r2SCAN+rVV10 predicts that the band of the bend of OH bonded to Si (the lower in wavenumber of 2 such; 4 modes per cell) at the reacting site before the step O-H* + SiMe3Cl → O-SiMe3* + HCl on amorphous SiO₂ with 4.1 OH/nm² (cell area 1.5 nm²) (remark: such values missed their lab check in r2SCAN+rVV10; one small patch, and a learned potential made the glass) has a harmonic wavenumber of the band's lowest mode of 848 cm-1 and a harmonic wavenumber of the band's highest mode of 919 cm-1.